- SnGeSi in C2/m, under biaxial strain of -0.5% in the (001) plane: GFN1-xTB (tight binding) energy relative to the unstrained cell 0.433 meV/atom, mean in-plane stress, positive in tension -0.449 GPa
- fluorite-type CoSi₂ in Fm3̄m, +4.5% shear, axes [110] and [001]: GFN1-xTB (tight binding) energy relative to the unstrained cell 4.935 meV/atom, shear stress 2.476 GPa
- MnFe7 in P2/m, +3% biaxial strain in the (001) plane: PET-OMat-S (machine-learned potential) energy relative to the unstrained cell 17.14 meV/atom, mean in-plane stress, positive in tension 7.710 GPa
- β-quartz SiO₂, under biaxial strain of +2.4% in the (0001) plane, other dimensions fixed: Tersoff (force field) energy relative to the unstrained cell 11.67 meV/atom, mean in-plane stress, positive in tension 5.261 GPa
- GaIn₃Sb₄ in Amm2, uniaxial strain ∥ [010]: +3.6%, transverse dimensions constant: DFT (r2SCAN) energy relative to the unstrained cell 10.83 meV/atom, uniaxial stress, positive in tension 2.753 GPa
- Hf₂ZrSSe₅ in P3m1, under biaxial strain of -0.8% in the (0001) plane: DFT (LDA) energy relative to the unstrained cell 1.230 meV/atom, mean in-plane stress, positive in tension -1.002 GPa
- Y₂GeSiO₇ in Cm, uniaxial strain ∥ [001]: -1.5%: DFT (r2SCAN) energy relative to the unstrained cell 1.172 meV/atom, uniaxial stress, positive in tension -1.676 GPa
- Si₂P₂O in Cmc2₁, under biaxial strain of -2% in the (001) plane: MACE-MPA-0 (machine-learned potential) energy relative to the unstrained cell 6.514 meV/atom, mean in-plane stress, positive in tension -2.894 GPa
- TaIrAl₂ in I4̄m2, uniaxial strain ∥ [110]: +2.4%: DFT (LDA) (remark: doubtful: it includes the strain energy of another functional's geometry) energy relative to the unstrained cell 10.52 meV/atom
- Sc₂InGaO₆ in R3, under biaxial strain of -1.5% in the (0001) plane: DFT-PBEsol energy relative to the unstrained cell 6.318 meV/atom, mean in-plane stress, positive in tension -5.750 GPa
- W in Im-3m, -1.5% biaxial strain in the (110) plane: GFN1-xTB (tight binding) energy relative to the unstrained cell 14.18 meV/atom, mean in-plane stress, positive in tension -9.325 GPa
- WO₃ in Pm3̄m, under biaxial strain of +2% in the (110) plane, other dimensions fixed: DFT-PBE energy relative to the unstrained cell 18.12 meV/atom, mean in-plane stress, positive in tension 10.03 GPa
- GeBiSbTe₄ in R3m, under biaxial strain of -2% in the (0001) plane: MACE-MPA-0 (machine-learned potential) energy relative to the unstrained cell 3.457 meV/atom, mean in-plane stress, positive in tension -0.881 GPa
- K₂ClBr in R3̄m, under biaxial strain of -3% in the (0001) plane: vdW-DF2 energy relative to the unstrained cell 4.954 meV/atom, mean in-plane stress, positive in tension -0.787 GPa
- As₂S₃, free-standing 2D crystal, uniaxially strained in-plane by -1%, normal to a shortest lattice vector: DFT-PBEsol energy relative to the unstrained cell 0.486 meV/atom, uniaxial stress, positive in tension -0.322 N/m
- YScSi₂O₇ in C2, under biaxial strain of +2.4% in the (001) plane: DFT (r2SCAN) energy relative to the unstrained cell 9.850 meV/atom, mean in-plane stress, positive in tension 5.330 GPa
- Cd2ZnTe3 in I-4m2, -3% uniaxial strain along [001]: DFT (r2SCAN) energy relative to the unstrained cell 2.804 meV/atom, uniaxial stress, positive in tension -0.842 GPa
- In₂Sb₂PAs₃ in Pmm2, +3.38% shear, axes [010] and [001]: DFT-PBEsol energy relative to the unstrained cell 0.803 meV/atom, shear stress 0.344 GPa
- CoPt3Cu3 in Imm2, +2.25% biaxial strain in the (001) plane: SevenNet-l3i5 (machine-learned potential) energy relative to the unstrained cell 9.341 meV/atom, mean in-plane stress, positive in tension 5.127 GPa
- Pb₂SSe, free-standing 2D crystal, +1% equibiaxial in-plane strain: PET-MAD-S 1.6 (machine-learned potential) energy relative to the unstrained cell 1.504 meV/atom, mean in-plane stress, positive in tension 0.499 N/m
- Ag2ZnSiSe4 in I-4, +2% uniaxial strain along [100]: MACE-MPA-0 (machine-learned potential) energy relative to the unstrained cell 1.014 meV/atom, uniaxial stress, positive in tension 0.666 GPa
- I₂O₅ in P2₁/c, under biaxial strain of -3% in the (010) plane: MACE-MPA-0 (machine-learned potential) energy relative to the unstrained cell 4.864 meV/atom, mean in-plane stress, positive in tension -1.618 GPa
- MnPd₂ in Pnma, under biaxial strain of -2% in the (001) plane: MACE-MPA-0 (machine-learned potential) energy relative to the unstrained cell 9.358 meV/atom, mean in-plane stress, positive in tension -5.004 GPa
- ScTiInC in P-6m2, +3.6% shear strain between [0001] and [11-20]: PET-OMat-S (machine-learned potential) energy relative to the unstrained cell 3.531 meV/atom, shear stress 1.848 GPa